Computed values

compound & case & method & remark & C_Q (e²qQ/h) of ²H [MHz] & asymmetry parameter of the nuclear quadrupole interaction \\
\hline
amorphous InGaZnO4 of low density (5.24 g/cm³) & H atom (of a hydroxyl; nearest O at 0.967 and 2.33 Å; its O has Zn at 1.96 Å (which has 4 O), Zn at 2.01 Å (4 O)) at interstitial H (charge -1; as a hydroxyl; nearest metals Zn at 2.4 Å, Zn at 2.4 Å, Ga at 2.7 Å, In at 3.0 Å and Zn at 3.4 Å) & LAK on r²SCAN geometries & such values missed their lab check, which had only other elements; a learned potential made the glass; metals trap two of the electrons, and in HSE06 such forms are almost never as stable as charge +1; includes a lasting rearrangement of the glass & 0.301 & 0.03 \\